{"compound": "potassium metaniobate", "space_group": "Pm3̄m, #221", "system": "+2.25% biaxial strain in the (001) plane, other dimensions held", "method": "PBEsol", "energy difference ΔE with respect to the unstrained lattice [meV atom⁻¹]": 17.57, "mean in-plane normal stress in the tension-positive convention [GPa]": 9.693}